CaBa3Te2Se2 (space group Imm2) | HSE12s (remark: doubtful: it includes the strain energy of another functional's geometry) | energy relative to the Cmmm order: -25.58 meV/atom